Bi2OSe2 [C2/m], on the lattice of Bi2OS2 | r2SCAN+D3(BJ) (remark: without LO-TO splitting) | highest phonon wavenumber at q = 0 (without LO–TO splitting) 566 cm⁻¹
Co6N [P-31m] | DFT-PBEsol (remark: without LO-TO splitting) | highest phonon wavenumber at q = 0 (without LO–TO splitting) 579 cm⁻¹
ordered ScSe0.5Te0.5 [R-3m, rhombohedral] | DFT (LDA) (remark: without LO-TO splitting) | highest phonon wavenumber at q = 0 (without LO–TO splitting) 267 cm⁻¹
Rh2Ga2Sn intermetallic [P-3m1, trigonal] | DFT-HSE06 (remark: without LO-TO splitting) | highest phonon wavenumber at q = 0 (without LO–TO splitting) 227 cm⁻¹
KLuSe2 (potassium lutetium selenide) [P-3m1, trigonal], -2% (10-10) biaxial strain | DFT-PBEsol (remark: without LO-TO splitting) | highest phonon wavenumber at q = 0 (without LO–TO splitting) 185 cm⁻¹
ZrCuIn intermetallic [P63mc, hexagonal] | DFT-PBEsol (remark: without LO-TO splitting) | highest phonon wavenumber at q = 0 (without LO–TO splitting) 221 cm⁻¹
V5Cu intermetallic [Cmmm, orthorhombic] | DFT-HSE06 (remark: without LO-TO splitting) | highest phonon wavenumber at q = 0 (without LO–TO splitting) 314 cm⁻¹
ordered AlSb0.75As0.25 [R-3m, rhombohedral] | DFT-PBEsol (remark: without LO-TO splitting) | highest phonon wavenumber at q = 0 (without LO–TO splitting) 278 cm⁻¹
BaSr2Zn [I4/mmm] | DFT-PBEsol (remark: without LO-TO splitting) | highest phonon wavenumber at q = 0 (without LO–TO splitting) 110 cm⁻¹
SrCa2As2 [P-3m1], +1.2% biaxial strain in the (0001) plane | DFT-PBEsol (remark: without LO-TO splitting) | highest phonon wavenumber at q = 0 (without LO–TO splitting) 209 cm⁻¹
RbPCl3F [P1, triclinic], at the lattice parameters of RbAsCl3F | DFT-r2SCAN (remark: without LO-TO splitting) | highest phonon wavenumber at q = 0 (without LO–TO splitting) 783 cm⁻¹
Be4Si3CN8 [C2, monoclinic], -3.6% [001] uniaxial strain | r2SCAN+D3(BJ) (remark: without LO-TO splitting) | highest phonon wavenumber at q = 0 (without LO–TO splitting) 1095 cm⁻¹
Na4Ag2PSb [Amm2] | DFT-r2SCAN (remark: without LO-TO splitting) | highest phonon wavenumber at q = 0 (without LO–TO splitting) 302 cm⁻¹
MgCdHg2Te4 (magnesium cadmium mercury telluride) [Pm, monoclinic] | DFT-PBEsol (remark: without LO-TO splitting) | highest phonon wavenumber at q = 0 (without LO–TO splitting) 243 cm⁻¹
Ba2HfO4 (barium hafnium oxide) [I4/mmm, tetragonal], at the lattice parameters of Ba2GeO4 | DFT-r2SCAN (remark: without LO-TO splitting) | highest phonon wavenumber at q = 0 (without LO–TO splitting) 693 cm⁻¹
SnBrI3 [P21, monoclinic], under 1 GPa | HSE06+D3(BJ) (remark: without LO-TO splitting) | highest phonon wavenumber at q = 0 (without LO–TO splitting) 266 cm⁻¹
AgIn3As2S2 [P-4m2, tetragonal] | DFT-PBEsol (remark: without LO-TO splitting) | highest phonon wavenumber at q = 0 (without LO–TO splitting) 282 cm⁻¹
Mg4VSbAs6 [Cm, monoclinic] | PET-OMAD-S (machine-learned potential) (remark: without LO-TO splitting) | highest phonon wavenumber at q = 0 (without LO–TO splitting) 355 cm⁻¹
Pb4CdS5 (lead cadmium sulfide) [I4, tetragonal] | MACE-MPA-0 (machine-learned potential) (remark: without LO-TO splitting) | highest phonon wavenumber at q = 0 (without LO–TO splitting) 222 cm⁻¹
HfPbGe2O8 [P2/m, monoclinic] | DFT-r2SCAN (remark: without LO-TO splitting) | highest phonon wavenumber at q = 0 (without LO–TO splitting) 808 cm⁻¹
ZnAlBO4 [I-4], -1.6% biaxial strain in the (001) plane | r2SCAN+D4 (remark: without LO-TO splitting) | highest phonon wavenumber at q = 0 (without LO–TO splitting) 944 cm⁻¹
InHBrI [R3m, rhombohedral], at the lattice parameters of YHBrI | HSE06+D3(BJ) (remark: without LO-TO splitting) | highest phonon wavenumber at q = 0 (without LO–TO splitting) 914 cm⁻¹
CaZnPb [P63mc], at 0.5 GPa | DFT-PBEsol (remark: without LO-TO splitting) | highest phonon wavenumber at q = 0 (without LO–TO splitting) 210 cm⁻¹
BaSr2CoSi2O8 [P-3m1] | MACE-MPA-0 (machine-learned potential) (remark: without LO-TO splitting) | highest phonon wavenumber at q = 0 (without LO–TO splitting) 959 cm⁻¹
ordered Ge0.125Si0.875C [P-4m2, tetragonal] | DFT-PBEsol (remark: without LO-TO splitting) | highest phonon wavenumber at q = 0 (without LO–TO splitting) 935 cm⁻¹
ordered RbCl0.25Br0.75 [Pm-3m, cubic], +2.4% [110] uniaxial strain | DFT-r2SCAN (remark: without LO-TO splitting) | highest phonon wavenumber at q = 0 (without LO–TO splitting) 100 cm⁻¹
MAX-phase Mo2GaC, +2% (0001) biaxial strain | HSEsol (remark: without LO-TO splitting) | highest phonon wavenumber at q = 0 (without LO–TO splitting) 628 cm⁻¹
PtNiTe4 (platinum nickel telluride) [C2/m, monoclinic] | rVV10 (remark: without LO-TO splitting) | highest phonon wavenumber at q = 0 (without LO–TO splitting) 201 cm⁻¹
NaO2F2 [C2/m, monoclinic] | DFT-r2SCAN (remark: without LO-TO splitting) | highest phonon wavenumber at q = 0 (without LO–TO splitting) 1703 cm⁻¹
Al4NAs3 [Amm2, orthorhombic] | GFN1-xTB (tight binding) (remark: doubtful: it relaxed to a cell whose proportions differ from the given one's by over 8%; without LO-TO splitting) | highest phonon wavenumber at q = 0 (without LO–TO splitting) 469 cm⁻¹
VZn2Al intermetallic [P4/mmm, tetragonal] | PET-OMAD-S (machine-learned potential) (remark: without LO-TO splitting) | highest phonon wavenumber at q = 0 (without LO–TO splitting) 338 cm⁻¹
SnBi3 intermetallic [Pmm2, orthorhombic] | HSEsol (remark: without LO-TO splitting) | highest phonon wavenumber at q = 0 (without LO–TO splitting) 104 cm⁻¹